{"formula": "Ti7Al3C9", "sg": "P63/mmc", "case": "no spin", "xc": "r²SCAN", "density [g/cm³]": 4.39, "cohesive energy [eV/atom]": 6.64, "states at Fermi level [per eV per atom]": 0.104}
{"formula": "triclinic Tl2Te3O7", "sg": "P-1", "xc": "r²SCAN", "density [g/cm³]": 6.77, "energy above competing phases [meV/atom]": -1, "cohesive energy [eV/atom]": 3.61}
{"formula": "cubic Sr4MnTi3O12", "sg": "Im-3m", "xc": "r²SCAN+U", "density [g/cm³]": 5.26, "energy above competing phases [meV/atom]": 3}
{"formula": "triclinic Hf11N12", "sg": "P-1", "xc": "PBEsol", "density [g/cm³]": 13.08, "energy above competing phases [meV/atom]": -6, "states at Fermi level [per eV per atom]": 0.22}
{"formula": "Ti2InC MAX phase", "observed": "density 6.2 g/cm³ (theoretical density from lattice parameters)", "xc": "r²SCAN", "density [g/cm³]": 6.15, "energy above competing phases [meV/atom]": -43, "cohesive energy [eV/atom]": 5.63, "states at Fermi level [per eV per atom]": 0.28}
{"formula": "monoclinic Cd3(PO4)2", "sg": "P21/c", "observed": "density 5.17 g/cm³", "xc": "r²SCAN", "density [g/cm³]": 5.05, "energy above competing phases [meV/atom]": -50, "cohesive energy [eV/atom]": 4.54}
{"formula": "Zn4SeS3", "sg": "R3m", "xc": "r²SCAN", "density [g/cm³]": 4.46, "energy above competing phases [meV/atom]": 10, "cohesive energy [eV/atom]": 3.10}
{"formula": "MnP-type PtGe", "xc": "r²SCAN", "density [g/cm³]": 13.54, "energy above competing phases [meV/atom]": -32, "cohesive energy [eV/atom]": 5.25, "states at Fermi level [per eV per atom]": 0.24}
{"formula": "LiPdSb", "sg": "P63/mmc", "xc": "r²SCAN", "density [g/cm³]": 7.31, "energy above competing phases [meV/atom]": 29, "cohesive energy [eV/atom]": 3.32, "states at Fermi level [per eV per atom]": 0.34}
{"formula": "Sc3InO6", "sg": "Ia-3", "xc": "r²SCAN", "density [g/cm³]": 4.70, "cohesive energy [eV/atom]": 6.49}
{"formula": "Cs2CaV2O7", "sg": "P21/c", "xc": "r²SCAN+U", "density [g/cm³]": 3.90, "energy above competing phases [meV/atom]": -23}
{"formula": "rhombohedral CoNi6Cu", "sg": "R-3m", "xc": "r²SCAN", "density [g/cm³]": 9.25, "energy above competing phases [meV/atom]": 23, "cohesive energy [eV/atom]": 4.55, "states at Fermi level [per eV per atom]": 1.16}
{"formula": "tetragonal CoTa2O6", "sg": "P42/mnm", "xc": "r²SCAN+U", "density [g/cm³]": 8.31, "energy above competing phases [meV/atom]": -42}
{"formula": "cubic UNiOs2", "sg": "Fm-3m", "xc": "r²SCAN", "density [g/cm³]": 17.72, "energy above competing phases [meV/atom]": 506, "cohesive energy [eV/atom]": 6.29, "states at Fermi level [per eV per atom]": 1.46}
{"formula": "rhombohedral SrIr", "sg": "R-3m", "xc": "r²SCAN+rVV10", "density [g/cm³]": 7.07, "energy above competing phases [meV/atom]": 42, "cohesive energy [eV/atom]": 5.03, "states at Fermi level [per eV per atom]": 0.73}
{"formula": "Hf2ZrN4", "sg": "Cmcm", "xc": "r²SCAN", "density [g/cm³]": 9.99, "energy above competing phases [meV/atom]": -5, "cohesive energy [eV/atom]": 7.22}
{"formula": "ZrSnO3", "sg": "R-3", "xc": "r²SCAN+rVV10", "density [g/cm³]": 4.96, "energy above competing phases [meV/atom]": 161, "cohesive energy [eV/atom]": 6.27}
{"formula": "hexagonal La23PdAl72", "sg": "P-6m2", "xc": "r²SCAN", "density [g/cm³]": 4.09, "energy above competing phases [meV/atom]": 45, "cohesive energy [eV/atom]": 4.12, "states at Fermi level [per eV per atom]": 0.35}
{"formula": "monoclinic ZnGaPS", "sg": "Cc", "case": "nonmagnetic calculation", "xc": "r²SCAN+rVV10", "density [g/cm³]": 4.14, "cohesive energy [eV/atom]": 3.50}
{"formula": "orthorhombic Zr3AsO", "sg": "Cmcm", "xc": "r²SCAN", "density [g/cm³]": 7.27, "energy above competing phases [meV/atom]": 62, "cohesive energy [eV/atom]": 6.27, "states at Fermi level [per eV per atom]": 0.60}
{"formula": "orthorhombic SrTi2O5", "sg": "Pmmn", "xc": "r²SCAN", "density [g/cm³]": 3.99, "energy above competing phases [meV/atom]": 17, "cohesive energy [eV/atom]": 6.56}
{"formula": "triclinic KAg3Te2", "sg": "P-1", "case": "nonmagnetic calculation", "xc": "r²SCAN+rVV10", "density [g/cm³]": 6.32, "cohesive energy [eV/atom]": 3.01}
{"formula": "2H-CuAlO2", "observed": "CuAlO2 (delafossite, R-3m): density 5.06 g/cm³", "xc": "r²SCAN+rVV10", "density [g/cm³]": 5.18, "energy above competing phases [meV/atom]": -20, "cohesive energy [eV/atom]": 5.72}
{"formula": "Sr3SiO5", "sg": "I4/mcm", "xc": "r²SCAN", "density [g/cm³]": 4.83, "energy above competing phases [meV/atom]": 11, "cohesive energy [eV/atom]": 5.89}
{"formula": "rock-salt BaS", "sg": "Fm-3m", "observed": "density 4.25 g/cm³, cohesive energy 918 kJ/mol (heats of formation)", "xc": "r²SCAN", "density [g/cm³]": 4.24, "energy above competing phases [meV/atom]": -330, "cohesive energy [eV/atom]": 4.91}
{"formula": "cubic Sc3GaO6", "sg": "Ia-3", "xc": "PBEsol", "density [g/cm³]": 4.41}
{"formula": "monoclinic Ga2Si2O7", "sg": "C2/c", "xc": "r²SCAN", "density [g/cm³]": 4.21, "energy above competing phases [meV/atom]": 27, "cohesive energy [eV/atom]": 5.74}
{"formula": "trigonal SrTiTeO6", "sg": "P-31c", "xc": "r²SCAN", "density [g/cm³]": 4.76, "energy above competing phases [meV/atom]": -39, "cohesive energy [eV/atom]": 5.32}
{"formula": "monoclinic Li2FeGaO4", "sg": "Pc", "xc": "r²SCAN", "density [g/cm³]": 3.88, "energy above competing phases [meV/atom]": 4, "cohesive energy [eV/atom]": 4.79}
{"formula": "hexagonal Er3Si5", "sg": "P-62m", "xc": "r²SCAN", "density [g/cm³]": 7.03, "energy above competing phases [meV/atom]": 10, "states at Fermi level [per eV per atom]": 0.31}
{"formula": "orthorhombic BaPd2In5", "sg": "Immm", "xc": "r²SCAN", "density [g/cm³]": 7.83, "energy above competing phases [meV/atom]": -3, "cohesive energy [eV/atom]": 3.37, "states at Fermi level [per eV per atom]": 0.29}
{"formula": "Y5BeS4", "sg": "I4/m", "xc": "r²SCAN", "density [g/cm³]": 4.50, "energy above competing phases [meV/atom]": 7, "cohesive energy [eV/atom]": 5.47, "states at Fermi level [per eV per atom]": 0.30}